Simulation summary

crystal	symmetry	system	method	remark	result
a free-standing (011) film of 8 cation layers cut from polar orthorhombic (Pca21) HfO2	-	polar axis c, bare	HSE06 on r2SCAN+rVV10 geometries	not checked against measurements; it may have no barrier to the lower form; only metastable	electron potential energy in vacuum outside the positive polar surface minus that outside the negative one -2.18 eV
quartz (SiO2)	No. 154	carbon–germanium complex (C_Si–Ge_Si), ground-state structure at each charge state q	r²SCAN	not checked against measurements	relaxation volume ΔV_rel of the +1 charge state, Fermi energy at the valence band edge -11.6 Å3; relaxation volume for q = +1, E_F at the CBM 3.3 Å3
amorphous In-Ga-Zn-O (In:Ga:Zn = 3:1:2)	-	Zn atom (bonded to 4 O; 2.74 Å from the defect) at interstitial H (charge +1; as a hydroxyl; nearest metals Zn at 2.4 Å, In at 2.5 Å, Zn at 2.7 Å, In at 2.8 Å and Ga at 2.8 Å)	HSE06 on r2SCAN geometries	such values missed their lab check; a learned potential made the glass	⁶⁷Zn quadrupole coupling constant (C_Q) 33.1 MHz
adsorbate-free Ni(111) surface	-	ordered monolayer of the carboxylic acid C11H5F17O2 (R-COOH → RCOO* + ½ H2, R = 1H,1H,2H,2H-perfluorodecyl), Γ = 2.75 molecules nm⁻², 1/cell	rev-vdW-DF2	not checked against measurements; uncertain by about 0.2 μB	spin moment change Δm_s of the FM slab on coating 0.1 μB per molecule
the gas-phase insertion PtCl2(CO)2 + SiHCl → Pt(SiHCl2)Cl(CO)2	-	-	ωB97X-D3(BJ)	-	entropy change of the reaction at 298 K and 1 bar -160.9 J/(mol K); vibrational zero-point term in Δ_rH 9.5 kJ/mol
ZrSiO4	No. 141	lanthanum–lanthanum complex (La_Zr–La_Zr), charge +2, spin 2, about C2 symmetry, nucleus: Zr with 8 O at 2.05 to 2.30 Å, 2.11 Å from the atom with the most spin, mean of 2 alike	PBEsol on HSE06 geometries	the defect's images may have set the spin's place; the isotropic part lacks core polarization	Zr-91 spin-dipolar hyperfine constant A_dip (A∥ = A_iso + 2A_dip) 0.12 MHz
Pd2Al3	P-3m1	interstitial O next to a vacancy of Al, vacancy on the 2d Al site	PBEsol + defect scattering theory	not checked against measurements; only metastable, as the same atoms are lower as a pair	direction-averaged residual resistivity per atomic percent in the dilute limit 26.1 μΩ cm per at.%
a 3-layer stack of GaS in AbbA BaaB AbbA stacking	-	sites lettered from the bottom, anions in capitals	rev-vdW-DF2	not checked against measurements; this method probably binds layers somewhat too strongly	interlayer binding energy E_b per interface 15.75 meV/Å^2
the aqueous cleavage of the Si-N bond of Si(OH)F2-NHSiH3 (a cluster model of silicon nitride) by two HF	-	3 further explicit waters, etchant at 1 mol/L, its parts already together, associative path	ωB97M-V/SMD//B3LYP-D4	this method missed its lab check; no saddle was found, so a constrained structure stands in for it	G_rel of the 3rd TS (Si-N bond-breaking step, T = 25 °C, zero at isolated reactants) -2.1 kJ/mol
non-crystalline InGaZnO4	-	O atom (bonded to 1 In, 1 Ga and 1 Zn; 3.10 Å from the defect) at an O vacancy holding one H (charge -1; as H on metal; the missing O was bonded to 2 In and 2 Zn; nearest metals Zn at 1.8 Å, Zn at 2.0 Å, In at 2.1 Å, In at 2.6 Å and Zn at 3.8 Å)	r²SCAN	such values missed their lab check; a learned potential made the glass; it may ionize in a larger cell; metals trap two of the electrons, and in HSE06 such forms are almost never as stable as charge +1	¹⁷O QCC (C_Q) 5.96 MHz; electric-field-gradient (EFG) asymmetry η 0.33
HfO2 (amorphous) on WSe2 (monolayer)	-	W atom (bonded to 5 Se at 2.49 to 2.54 Å and 1 W at 3.09 Å; 2.5 Å from the defect's centre; 3.1 Å into the monolayer WSe2 from the other interface) at a Se vacancy (charge -1; spin moment 1 μB; 1.6 Å into the monolayer WSe2 from the interface) in a stack	HSE06 on HSE06+D3(BJ) geometries	one small model of the interface	q_W (IAO, ground state) 0.25 e
glassy As2Se3	-	one HF molecule	PBE0-D3(BJ) on r2SCAN+rVV10 geometries	not checked against measurements; a learned potential made the glass	dissolution energy at the most favourable site (referenced to the free gas, negative for binding, 5-cell median) -0.45 eV